Simulation summary

compound & space group & system & theory & adsorption energy of H [eV] \\
\hline
titanium vanadium oxide (TiVO$_4$) & I4$_1$md & (100) face & r²SCAN+U & -1.03 \\